{"compound": "ScSi", "space_group": "Pnma, orthorhombic", "method": "MACE-MPA-0 (machine-learned potential)", "volume [Å³/atom]": 18.0}
{"compound": "BaLaMg2", "space_group": "P4/mmm, tetragonal", "method": "DFT-r2SCAN", "volume [Å³/atom]": 35.8}